Relaxed structures from a DFT study of Hf(NEtMe)4 adsorbed on bare bixbyite Y2O3(111)

They can include metastable forms and reference structures, such as a clean host or a free molecule. Learned potentials proposed many of the starting structures, and made any amorphous part.

A slab (C12H32HfN4O72Y48), relaxed in r2SCAN+rVV10 with the first 40 atoms held:
169
Lattice="14.9658 0 0 -7.4829 12.9608 0 0 0 32" pbc="T T F"
O -0.028 6.558 5
O -1.793 9.699 5
O 1.81 9.658 5.001
O 3.585 6.307 5.317
O -3.818 6.697 5.316
O 0.222 12.912 5.317
O 9.199 3.11 5.449
O 7.665 6.412 5.45
O 10.955 0.029 5.457
O 5.573 3.434 5.451
O 2.027 3.454 5.459
O 9.457 9.473 5.458
Y 7.277 2.026 5.811
Y 9.565 5.29 5.811
Y 5.596 5.64 5.811
Y -0.003 8.639 5.75
Y -1.866 5.791 5.893
Y 3.393 8.45 5.894
Y -1.538 11.675 5.894
Y 11.103 2.109 6.04
Y 3.754 2.286 6.041
Y 1.62 5.535 6.039
Y 7.582 8.562 6.041
Y -3.504 8.785 6.039
Y 1.873 11.597 6.039
Y 0.318 2.337 6.259
Y -5.621 11.512 6.259
Y 5.294 12.068 6.259
O 1.976 0.774 6.368
O 13.301 1.325 6.368
O 7.161 10.857 6.368
O 5.379 0.816 6.641
O 11.563 4.25 6.64
O 5.496 7.889 6.642
O -0.355 4.382 6.806
O 3.86 10.463 6.805
O -3.515 11.072 6.805
O -1.696 7.598 7.076
O 1.743 7.694 7.076
O -0.058 10.624 7.076
O 7.552 2.28 7.98
O 5.678 5.277 7.976
O 9.203 5.397 7.973
O 10.991 1.893 8.214
O 3.625 2.482 8.215
O 7.816 8.575 8.211
O 0.293 2.104 8.443
O 2.006 5.13 8.357
O -4.056 8.656 8.357
O -5.797 11.65 8.44
O 2.021 12.134 8.364
O 5.502 12.157 8.44
Y 2.141 0.874 8.822
Y 5.589 1.342 8.815
Y 13.128 1.41 8.837
Y 11.01 4.157 8.806
Y 5.85 7.459 8.806
Y 7.17 10.669 8.829
Y -0.002 4.321 9.017
Y 7.48 4.322 9.012
Y -3.724 10.788 9.018
Y 3.722 10.8 9.019
Y 9.097 1.174 9.227
Y 3.945 4.485 9.217
Y 1.822 7.238 9.204
Y 9.382 7.296 9.215
Y -2.14 7.753 9.2
Y 0.269 10.929 9.222
O -0.288 6.516 9.593
O 1.959 9.455 9.615
O -1.703 9.925 9.588
O -2.012 3.508 9.681
O 5.443 9.466 9.678
O -3.429 12.945 9.697
O 7.128 0.064 9.85
O 11.317 6.142 9.815
O 3.966 6.745 9.815
O 5.746 3.252 10.042
O 9.28 3.368 10.052
O 7.407 6.358 10.055
O 13.209 0.946 10.968
O 1.712 1.035 10.96
O 7.548 10.971 10.953
O 0.352 4.253 11.235
O 3.614 11.145 11.23
O -3.94 10.58 11.256
O 9.463 0.764 11.4
O 3.394 4.399 11.396
O 9.586 7.84 11.375
O 1.669 7.322 11.64
O -1.99 7.825 11.584
O 0.239 10.725 11.659
Y -0.316 6.304 11.778
Y 2.16 9.552 11.799
Y -1.892 10.003 11.851
Y -1.626 3.106 11.996
Y 11.209 6.358 11.987
Y 3.85 6.55 11.985
Y 5.606 10 11.981
Y -3.992 12.831 11.962
Y 7.453 0.091 12.079
Y 1.866 2.853 12.134
Y 9.031 9.919 12.139
Y 11.559 0.185 12.168
Y 9.366 3.017 12.214
Y 5.399 3.377 12.202
Y 7.684 6.622 12.219
Y 14.959 0.001 12.255
O 7.286 2.257 12.54
O -2.031 5.187 12.58
O 9.383 5.218 12.585
O 5.759 5.551 12.581
O 3.992 8.63 12.585
O 3.839 1.933 12.688
O 11.374 2.338 12.728
O 7.266 8.699 12.721
O 0.034 2.076 13.031
O -5.688 11.924 13.011
O 5.688 11.931 13.028
O -1.974 12.085 12.95
H 2.046 11.818 13.187
H 0.058 8.39 13.499
H -4.09 8.758 13.849
H -4.127 10.51 14.237
H -2.181 7.511 14.313
C 1.796 11.816 14.271
N -2.2 9.61 14.351
C -3.649 9.557 14.497
H 1.685 10.747 14.52
N 0.517 12.515 14.473
C -0.17 8.192 14.557
H -4.229 12.668 14.576
H 10.702 0.443 14.767
H 8.76 1.539 14.826
H 0.175 7.184 14.805
C -1.656 8.34 14.822
H 3.904 11.768 14.75
Hf -1.407 11.595 14.932
C 3.017 12.353 15.011
H 0.408 8.897 15.157
C 8.091 0.787 15.267
H 7.105 1.257 15.303
H 3.379 1.257 15.382
C 3.455 0.17 15.544
H -3.965 9.298 15.518
H -1.845 8.198 15.895
N -2.684 12.782 15.978
H -6.111 12.858 16.001
H 2.893 12.312 16.093
H 8.422 0.611 16.297
H 1.519 10.779 16.484
C -5.145 12.669 16.475
N -0.551 10.767 16.671
H -5.066 11.596 16.668
H 5.082 1.573 17.123
H -2.554 10.237 17.101
C 5.154 0.478 17.223
C 0.764 10.557 17.236
H 2.351 0.228 17.434
H 6.176 0.229 17.509
H 0.899 9.489 17.495
C -1.566 10.234 17.571
H -1.341 9.198 17.871
H 4.499 0.185 18.052
H 0.985 12.451 18.278
H -1.667 10.821 18.494
C 1.076 11.383 18.486
H 2.094 11.186 18.829
H 0.4 11.144 19.308

A slab (C12H32HfN4O72Y48), relaxed in r2SCAN+rVV10 with the first 40 atoms held:
169
Lattice="14.9658 0 0 -7.4829 12.9608 0 0 0 32" pbc="T T F"
O -0.028 6.558 5
O -1.793 9.699 5
O 1.81 9.658 5.001
O 3.585 6.307 5.317
O -3.818 6.697 5.316
O 0.222 12.912 5.317
O 9.199 3.11 5.449
O 7.665 6.412 5.45
O 10.955 0.029 5.457
O 5.573 3.434 5.451
O 2.027 3.454 5.459
O 9.457 9.473 5.458
Y 7.277 2.026 5.811
Y 9.565 5.29 5.811
Y 5.596 5.64 5.811
Y -0.003 8.639 5.75
Y -1.866 5.791 5.893
Y 3.393 8.45 5.894
Y -1.538 11.675 5.894
Y 11.103 2.109 6.04
Y 3.754 2.286 6.041
Y 1.62 5.535 6.039
Y 7.582 8.562 6.041
Y -3.504 8.785 6.039
Y 1.873 11.597 6.039
Y 0.318 2.337 6.259
Y -5.621 11.512 6.259
Y 5.294 12.068 6.259
O 1.976 0.774 6.368
O 13.301 1.325 6.368
O 7.161 10.857 6.368
O 5.379 0.816 6.641
O 11.563 4.25 6.64
O 5.496 7.889 6.642
O -0.355 4.382 6.806
O 3.86 10.463 6.805
O -3.515 11.072 6.805
O -1.696 7.598 7.076
O 1.743 7.694 7.076
O -0.058 10.624 7.076
O 7.553 2.276 7.982
O 5.677 5.279 7.975
O 9.202 5.395 7.973
O 10.99 1.893 8.217
O 3.624 2.483 8.216
O 7.815 8.575 8.211
O 0.293 2.109 8.441
O 2.003 5.132 8.354
O -4.056 8.657 8.358
O -5.798 11.648 8.44
O 2.023 12.136 8.364
O 5.505 12.158 8.439
Y 2.139 0.871 8.824
Y 5.586 1.336 8.822
Y 13.131 1.411 8.835
Y 11.007 4.155 8.807
Y 5.849 7.46 8.807
Y 7.172 10.67 8.832
Y -0.007 4.324 9.011
Y 7.48 4.32 9.011
Y -3.725 10.793 9.022
Y 3.728 10.799 9.013
Y 9.094 1.171 9.237
Y 3.944 4.486 9.211
Y 1.82 7.238 9.198
Y 9.38 7.296 9.212
Y -2.143 7.761 9.2
Y 0.275 10.934 9.22
O -0.288 6.523 9.589
O 1.961 9.451 9.608
O -1.697 9.936 9.591
O -2.015 3.51 9.68
O 5.448 9.465 9.677
O -3.437 12.944 9.695
O 11.318 6.143 9.813
O 3.959 6.751 9.816
O 7.132 0.062 9.859
O 5.747 3.255 10.038
O 9.278 3.364 10.061
O 7.404 6.355 10.054
O 1.686 1.02 10.956
O 13.221 0.952 10.965
O 7.545 10.972 10.96
O 0.344 4.26 11.226
O 3.631 11.146 11.209
O -3.947 10.57 11.258
O 9.464 0.753 11.415
O 3.39 4.406 11.387
O 9.577 7.833 11.371
O -1.992 7.838 11.581
O 1.653 7.33 11.679
O 0.269 10.729 11.677
Y -0.326 6.31 11.77
Y 2.176 9.55 11.787
Y -1.878 10.027 11.848
Y -1.626 3.112 11.996
Y 11.202 6.359 11.981
Y 3.847 6.547 11.987
Y 5.609 10.006 11.983
Y -4.012 12.819 11.983
Y 7.456 0.079 12.101
Y 11.566 0.189 12.149
Y 1.857 2.854 12.106
Y 9.029 9.916 12.14
Y 9.367 3.012 12.225
Y 5.395 3.379 12.192
Y 7.682 6.622 12.219
Y 14.955 0.003 12.271
O 3.827 1.937 12.631
O 7.282 2.254 12.552
O -2.035 5.196 12.584
O 9.38 5.216 12.59
O 5.754 5.551 12.585
O 4.004 8.625 12.579
O 11.378 2.338 12.722
O 7.267 8.698 12.731
O -1.996 12.12 12.858
O 0.036 2.084 13.031
O -5.7 11.911 13.04
O 5.671 11.94 13.037
H 2.353 11.612 13.257
H -3.81 8.654 13.606
H -1.65 7.617 14.102
H -4.113 10.252 14.3
C 2.453 11.389 14.328
H -0.251 8.655 14.429
N -2.104 9.67 14.351
H 2.96 10.425 14.446
H 5.657 1.846 14.507
C -3.527 9.332 14.451
H 0.536 10.508 14.645
N 0.261 12.584 14.598
C -1.306 8.491 14.68
H 3.124 12.131 14.768
H 9.346 0.989 14.944
H 3.131 1.711 14.951
H 7.737 1.69 15.006
C 1.069 11.419 14.965
Hf -1.764 11.787 14.956
C 8.308 0.801 15.261
C 5.181 2.134 15.45
H 4.997 3.212 15.423
H -5.387 12.194 15.393
N -3.385 12.891 15.518
C 3.897 1.359 15.656
H -1.345 8.206 15.735
C -3.971 8.651 15.745
H -3.627 7.617 15.795
H 9.905 8.645 15.813
H 1.178 11.348 16.054
C -4.523 12.165 16.068
H 5.886 1.942 16.264
H -4.267 11.121 16.253
H 8.325 0.683 16.354
H -3.572 9.182 16.612
H 3.514 1.568 16.668
H -0.139 9.596 16.678
N -1.366 11.291 16.977
H -4.814 12.584 17.041
C -0.599 10.167 17.482
H -2.657 12.732 17.754
H -1.234 9.472 18.058
C -1.895 12.043 18.115
H 0.218 10.469 18.153
H 7.087 0.642 18.25
H -2.393 11.349 18.814
C -0.857 12.852 18.895
H -0.063 12.228 19.307
H 6.15 0.409 19.731

A slab (C12H32HfN4O72Y48), relaxed in r2SCAN+rVV10 with the first 40 atoms held:
169
Lattice="14.9658 0 0 -7.4829 12.9608 0 0 0 32" pbc="T T F"
O -0.028 6.558 5
O -1.793 9.699 5
O 1.81 9.658 5.001
O 3.585 6.307 5.317
O -3.818 6.697 5.316
O 0.222 12.912 5.317
O 9.199 3.11 5.449
O 7.665 6.412 5.45
O 10.955 0.029 5.457
O 5.573 3.434 5.451
O 2.027 3.454 5.459
O 9.457 9.473 5.458
Y 7.277 2.026 5.811
Y 9.565 5.29 5.811
Y 5.596 5.64 5.811
Y -0.003 8.639 5.75
Y -1.866 5.791 5.893
Y 3.393 8.45 5.894
Y -1.538 11.675 5.894
Y 11.103 2.109 6.04
Y 3.754 2.286 6.041
Y 1.62 5.535 6.039
Y 7.582 8.562 6.041
Y -3.504 8.785 6.039
Y 1.873 11.597 6.039
Y 0.318 2.337 6.259
Y -5.621 11.512 6.259
Y 5.294 12.068 6.259
O 1.976 0.774 6.368
O 13.301 1.325 6.368
O 7.161 10.857 6.368
O 5.379 0.816 6.641
O 11.563 4.25 6.64
O 5.496 7.889 6.642
O -0.355 4.382 6.806
O 3.86 10.463 6.805
O -3.515 11.072 6.805
O -1.696 7.598 7.076
O 1.743 7.694 7.076
O -0.058 10.624 7.076
O 7.546 2.274 7.974
O 5.686 5.27 7.971
O 9.209 5.402 7.98
O 11 1.897 8.216
O 3.625 2.476 8.213
O 7.825 8.574 8.217
O 0.287 2.116 8.442
O 2.011 5.116 8.355
O -4.047 8.647 8.365
O -5.805 11.65 8.441
O 2.03 12.129 8.352
O 5.506 12.164 8.445
Y 2.131 0.875 8.839
Y 5.572 1.331 8.808
Y 13.136 1.421 8.833
Y 11.008 4.17 8.817
Y 5.859 7.457 8.806
Y 7.173 10.668 8.84
Y -0.005 4.34 9.02
Y 7.475 4.317 9.006
Y -3.743 10.787 9.02
Y 3.735 10.797 9.012
Y 9.101 1.169 9.207
Y 3.952 4.473 9.211
Y 1.836 7.226 9.195
Y 9.398 7.29 9.235
Y -2.128 7.731 9.219
Y 0.295 10.914 9.199
O -0.269 6.522 9.576
O 1.976 9.453 9.586
O -1.695 9.94 9.608
O -2.017 3.521 9.707
O 5.444 9.464 9.681
O -3.449 12.943 9.687
O 7.134 0.05 9.815
O 11.337 6.143 9.849
O 3.988 6.726 9.809
O 9.265 3.347 10.028
O 5.752 3.231 10.053
O 7.406 6.352 10.057
O 13.232 0.971 10.972
O 1.679 1.051 10.97
O 7.53 10.976 10.972
O -3.991 10.515 11.232
O 3.616 11.138 11.229
O 0.288 4.262 11.261
O 9.45 0.734 11.384
O 3.382 4.376 11.373
O 9.574 7.815 11.415
O 1.699 7.318 11.557
O -1.936 7.808 11.619
O 0.299 10.719 11.675
Y -0.248 6.333 11.829
Y 2.177 9.525 11.767
Y -1.888 10.053 11.791
Y 7.364 0.049 11.986
Y -1.619 3.102 11.998
Y 3.859 6.521 11.976
Y 5.593 10.002 11.995
Y -3.994 12.81 11.998
Y 11.559 0.193 12.115
Y 1.853 2.863 12.149
Y 11.163 6.415 12.09
Y 9.326 2.98 12.175
Y 5.381 3.337 12.218
Y 7.666 6.604 12.218
Y 9.009 9.917 12.163
Y 7.478 12.959 12.287
O 9.368 5.175 12.535
O 7.27 2.201 12.577
O 11.359 2.365 12.645
O 5.755 5.509 12.586
O 3.998 8.601 12.58
O -1.995 12.105 12.573
O 3.788 1.943 12.736
O 7.237 8.68 12.714
O -1.984 5.234 12.968
O -5.704 11.9 13.045
O 5.651 11.956 13.034
O 0 2.087 13.052
H 1.843 5.394 13.566
H -3.566 9.272 13.768
H 1.888 7.846 14.039
H -1.949 8.607 14.105
H 0.32 8.658 14.237
N 0.232 6.553 14.315
H 0.562 4.486 14.384
C 1.151 5.414 14.448
N -3.521 7.229 14.437
C -2.999 8.588 14.439
C 0.928 7.808 14.577
H 11.427 3.467 14.753
H 9.588 5.214 14.793
H 9.41 7.739 14.765
Hf -1.769 5.964 14.966
H 12.546 2.201 15.194
C 10.24 7.215 15.28
H -3.028 9.049 15.433
C 12.092 3.135 15.55
H 1.151 7.977 15.634
H 0.41 2.667 15.69
C 2.019 5.374 15.702
C 9.794 5.821 15.676
H 2.754 6.18 15.714
H 2.558 4.426 15.751
N -1.883 4.144 15.854
H 10.433 7.799 16.194
H -0.763 8.78 16.227
H 10.559 5.325 16.278
H 8.887 5.877 16.281
H 11.483 2.898 16.439
H -0.701 1.62 16.545
C -0.12 2.539 16.635
H 1.403 5.463 16.598
N -1.645 6.978 16.822
C -1.007 3.742 16.946
C -1.093 8.284 17.143
H -0.388 4.601 17.221
H 0.608 2.391 17.436
H -1.88 8.935 17.564
H -1.615 3.514 17.837
H -2.856 5.526 17.759
H 0.867 7.595 17.776
C -2.349 6.462 17.989
C 0.076 8.26 18.13
H -3.107 7.177 18.348
H 0.497 9.261 18.253
H -1.679 6.259 18.836
H -0.234 7.912 19.115

A slab (C12H32HfN4O72Y48), relaxed in r2SCAN+rVV10 with the first 40 atoms held:
169
Lattice="14.9658 0 0 -7.4829 12.9608 0 0 0 32" pbc="T T F"
O -0.028 6.558 5
O -1.793 9.699 5
O 1.81 9.658 5.001
O 3.585 6.307 5.317
O -3.818 6.697 5.316
O 0.222 12.912 5.317
O 9.199 3.11 5.449
O 7.665 6.412 5.45
O 10.955 0.029 5.457
O 5.573 3.434 5.451
O 2.027 3.454 5.459
O 9.457 9.473 5.458
Y 7.277 2.026 5.811
Y 9.565 5.29 5.811
Y 5.596 5.64 5.811
Y -0.003 8.639 5.75
Y -1.866 5.791 5.893
Y 3.393 8.45 5.894
Y -1.538 11.675 5.894
Y 11.103 2.109 6.04
Y 3.754 2.286 6.041
Y 1.62 5.535 6.039
Y 7.582 8.562 6.041
Y -3.504 8.785 6.039
Y 1.873 11.597 6.039
Y 0.318 2.337 6.259
Y -5.621 11.512 6.259
Y 5.294 12.068 6.259
O 1.976 0.774 6.368
O 13.301 1.325 6.368
O 7.161 10.857 6.368
O 5.379 0.816 6.641
O 11.563 4.25 6.64
O 5.496 7.889 6.642
O -0.355 4.382 6.806
O 3.86 10.463 6.805
O -3.515 11.072 6.805
O -1.696 7.598 7.076
O 1.743 7.694 7.076
O -0.058 10.624 7.076
O 7.548 2.276 7.976
O 5.677 5.269 7.972
O 9.206 5.392 7.977
O 11 1.9 8.219
O 3.624 2.479 8.213
O 7.818 8.573 8.213
O 0.29 2.118 8.444
O 2.004 5.12 8.362
O -4.049 8.646 8.359
O -5.803 11.645 8.44
O 2.033 12.137 8.353
O 5.508 12.165 8.443
Y 2.135 0.871 8.827
Y 5.573 1.335 8.808
Y 13.137 1.422 8.838
Y 11.009 4.166 8.82
Y 5.847 7.455 8.806
Y 7.17 10.665 8.834
Y -0.011 4.341 9.029
Y 7.473 4.315 9.007
Y -3.74 10.785 9.018
Y 3.738 10.802 9.012
Y 9.105 1.178 9.216
Y 3.946 4.477 9.216
Y 1.825 7.231 9.199
Y 9.386 7.287 9.215
Y -2.137 7.735 9.217
Y 0.303 10.926 9.196
O -0.282 6.527 9.583
O 1.979 9.457 9.582
O -1.685 9.941 9.6
O -2.016 3.52 9.712
O 5.442 9.463 9.681
O -3.443 12.938 9.68
O 7.137 0.062 9.817
O 3.975 6.729 9.817
O 11.328 6.14 9.853
O 9.266 3.354 10.044
O 7.394 6.346 10.046
O 5.747 3.234 10.055
O 1.686 1.03 10.954
O 13.226 0.963 10.97
O 7.53 10.968 10.964
O -3.971 10.511 11.232
O 3.623 11.141 11.227
O 0.298 4.275 11.28
O 9.453 0.743 11.393
O 3.375 4.378 11.382
O 9.547 7.811 11.371
O 1.681 7.336 11.575
O -1.968 7.834 11.628
O 0.313 10.746 11.651
Y -0.276 6.345 11.835
Y 2.181 9.537 11.763
Y -1.857 10.067 11.779
Y 7.368 0.066 11.987
Y -1.625 3.104 12.026
Y 3.836 6.525 11.986
Y 5.596 9.998 11.998
Y -3.985 12.801 11.99
Y 11.562 0.192 12.123
Y 1.856 2.841 12.122
Y 11.143 6.416 12.069
Y 9.019 9.907 12.141
Y 9.335 2.989 12.2
Y 5.38 3.342 12.219
Y 7.651 6.605 12.207
Y 7.481 12.941 12.267
O 7.273 2.215 12.582
O 9.353 5.19 12.561
O 5.739 5.518 12.585
O 3.993 8.605 12.587
O -1.985 12.108 12.584
O 3.793 1.935 12.72
O 11.366 2.356 12.666
O 7.246 8.68 12.72
O -2.034 5.244 12.84
O 0.016 2.06 13.022
O -5.695 11.888 13.037
O 5.657 11.948 13.034
H -3.408 8.597 13.384
H 0.327 8.611 13.646
H 1.581 5.217 14.147
H 9.941 8.375 14.071
H 2.12 6.916 14.171
N 0.033 6.632 14.339
C -3.942 8.333 14.313
C -0.118 8.08 14.519
H -1.192 8.312 14.471
C 1.4 6.202 14.602
N -3.623 6.947 14.645
H 10.506 3.552 14.798
Hf -1.865 5.716 14.941
H 9.434 6.03 14.921
H -3.91 10.412 14.875
H 12.401 1.786 15.055
H -0.181 2.47 15.193
C -3.672 9.444 15.329
N -1.87 3.721 15.416
H 0.204 4.146 15.489
C 10.295 6.384 15.504
H -2.629 9.452 15.65
H 10.126 2.07 15.693
C 12.207 2.623 15.744
C 10.733 2.979 15.701
H 1.648 6.111 15.666
C -0.504 3.35 15.761
H 1.537 8.587 15.84
C 0.453 8.695 15.79
H 0.225 9.764 15.814
H 10.679 5.523 16.059
H -4.298 9.343 16.215
H 9.951 7.096 16.26
H 10.433 3.565 16.572
H 0.005 8.225 16.663
H 12.45 2.247 16.752
H -0.384 3.168 16.838
N -1.692 6.434 16.929
H 0.177 5.461 17.144
H -3.26 7.774 17.1
C -0.612 5.908 17.749
C -2.524 7.298 17.739
H -1.917 8.117 18.173
H -0.138 6.709 18.343
H -0.937 5.137 18.462
H 11.116 5.76 18.506
C -3.257 6.596 18.885
H -3.93 7.294 19.39
H -2.568 6.206 19.634
